First-principles data

Formula, Case, Theory, Pairing energy (> 0 is attractive) for (C_{O}-Sn_{Hf})⁴⁺ from C_{O}⁴⁺ + Sn_{Hf}⁰ [eV], Pairing energy (> 0 is attractive) for (C_{O}-Sn_{Hf})²⁺ from C_{O}²⁺ + Sn_{Hf}⁰ [eV], Pairing energy (> 0 is attractive) for (C_{O}-Sn_{Hf})²⁻ from C_{O}²⁻ + Sn_{Hf}⁰ [eV]
monoclinic HfO₂, C–Sn complex (C_{O}–Sn_{Hf}), HSE06, 0.70, 1.32, 0.96